a 5-atom Pd cluster on bare wurtzite ZnO(10-10), lowest form found, unreacted with the surface; r2SCAN+rVV10 (remark: this method missed its lab check); Eb/n relative to isolated adatoms (positive = attractive): 0.90 eV; E_detach (one atom to an isolated adatom): 1.26 eV; average binding energy per atom of the supported cluster, free-atom reference (positive = bound): 3.12 eV; E_3 + E_2 − EN (adsorbed clusters, N the total number of atoms): 1.80 eV